At the hybrid DFT (HSE06) level, Mo on In's site next to N on O's site in bixbyite In2O3 (Ia-3) (charge +1, spin 1/2, on the In site with 6 O at a mean 2.19 Å, about C1 symmetry, nucleus: In with 6 O at 2.12 to 2.27 Å, 3.4 Å from the atom with the most spin) shows an indium-115 quadrupole coupling constant eQV_zz/h of 104 MHz, a quadrupole asymmetry parameter of 0.87, a net spin within the atom's Voronoi cell of 0.009 electrons, a s-orbital spin population in the atom's PAW sphere of 0.007 electrons and an atomic p spin population ρ$_p$ (PAW sphere) of 0.004 electrons.